First-principles data

We ran r2SCAN + SOC on conduction electrons in Cs2O3Pb (Cmcm, no. 63) and found that its Seebeck coefficient at 900 K and a carrier concentration of 1e+18 cm⁻³ is -564 μV/K, its Seebeck coefficient at 900 K and a carrier concentration of 1e+19 cm⁻³ is -367 μV/K, its Seebeck coefficient at 900 K and a carrier concentration of 1e+20 cm⁻³ is -184 μV/K and its Seebeck coefficient at 900 K and a carrier concentration of 1e+21 cm⁻³ is -64 μV/K.

We ran r2SCAN+U on DyMnO3 (Pnma) and found that its average phonon frequency of the Dy atoms is 133 cm⁻¹, its average phonon frequency of the Mn atoms is 292 cm⁻¹ and its average phonon frequency of the O atoms is 419 cm⁻¹.